| compound | system | functional | remark | change in adsorption energy from the clean surface (positive if weaker) [eV] |
|---|---|---|---|---|
| SiH$_{3}$N(CH$_{3}$)$_{2}$ on TaSi$_{2}$(10-12) with Si termination and an I precoverage of 6.5 per nm² | surface cell area 1.53 nm² | r2SCAN+rVV10//rev-vdW-DF2 | the same calculation in rev-vdW-DF2 missed its lab check on clean surfaces; the surface itself rearranges; an adsorbed state may be short-lived; it may split as it lands; the search may have missed a lower arrangement of the layer; it binds differently on the clean surface | 1.36 |
| CH$_{2}$ on Ru(0001) precovered with 1.3 ethylbenzene molecules per nm² | 1.59 nm² cell, PhEt: ethylbenzene | rev-vdW-DF2 | this method missed its lab check on clean surfaces; the clean surface's cell may differ in width | 0.05 |
| HCO adsorbed on Mo(321) already carrying 1.2 C$_{6}$H$_{6}$ adsorbates per square nanometre | surface cell area 1.67 nm² | rev-vdW-DF2 | this method missed its lab check on clean surfaces; the clean surface's cell may differ in width | 0.00 |
| Rh(EtCp)(cod) adsorbed on Rh(211) precovered with 11.2 H per nm² | 1.78 nm² cell, cod: 1,5-cyclooctadiene | rev-vdW-DF2 | this method missed its lab check on clean surfaces; an adsorbate's ring lies on the surface, and has nearly left its metal; an adsorbed state may be short-lived | 0.92 |
| Ni(dmap)2 adsorbed on Al/Ni-terminated NiAl(110) precovered with 7.3 CH3 per nm² | 1.64 nm² cell, dmap: 1-dimethylamino-2-propoxide | rev-vdW-DF2 | this method missed its lab check on clean surfaces; it binds differently on the clean surface | 1.23 |
| Co(acac)2 adsorbed on Co/Si-terminated CoSi(100) precovered with 5.1 CH3 per nm² | 1.56 nm² cell, acac: acetylacetonate | rev-vdW-DF2 | this method missed its lab check on clean surfaces; it binds differently on the clean surface | 2.19 |
| SiH$_{2}$Cl$_{2}$/iPr-dad-covered CoSi$_{2}$(111) (Si-terminated, 0.7 iPr-dad/nm²) | 1.49 nm² cell, iPr-dad: 1,4-diisopropyl-1,4-diazabutadiene | rev-vdW-DF2 | this method missed its lab check on clean surfaces; the clean surface's cell may differ in width | -0.09 |
| Si$_{2}$Cl$_{6}$* on C$_{6}$H$_{6}$-precovered Si-terminated t-MoSi$_{2}$(112) (1.8 C$_{6}$H$_{6}$ per nm²) | surface cell area 1.65 nm² | rev-vdW-DF2 | this method missed its lab check on clean surfaces; the clean surface's cell may differ in width | -0.16 |